Calculated properties

According to r²SCAN+U, Mn3SiS2F6 [C2] has a main component V$_{zz}$ of the EFG tensor at Si of 0.54 ×10²¹ V/m², an electric field gradient asymmetry η at the silicon nucleus of 0.50, a main component V$_{zz}$ of the EFG tensor at S of 3.11 ×10²¹ V/m², an electric field gradient asymmetry η at the sulfur nucleus of 0.66, a size of the S NMR quadrupolar coupling C$_Q$ of 5.22 MHz and a highest S NQR frequency of 2.79 MHz.

According to r2SCAN, RuRhIn$_2$ [P4/mmm] has a main component V$_{zz}$ of the EFG tensor at In of 3.87 ×10²¹ V/m², an electric field gradient asymmetry η at the indium nucleus of 0.82, a size of the In NMR quadrupolar coupling C$_Q$ of 72.3 MHz and a highest In NQR frequency of 11.4 MHz.

At the r2SCAN level, Mg$_2$TiRh$_4$Ge [P4/mmm] shows a main component V$_{zz}$ of the EFG tensor at Ge of 0.00 ×10²¹ V/m².

According to r²SCAN+rVV10, C$_{24}$H$_{27}$NO$_6$ [P1] has a main component V$_{zz}$ of the EFG tensor at N of -7.15 ×10²¹ V/m², an electric field gradient asymmetry η at the nitrogen nucleus of 0.34, a size of the N NMR quadrupolar coupling C$_Q$ of 3.53 MHz and a highest N NQR frequency of 2.95 MHz.